Computed values

CoGeMn in P6_3/mmc, #194, (11-20) facet, 4.0 Å film
functional: GGA-PBEsol
theoretical band gap: 0.0 eV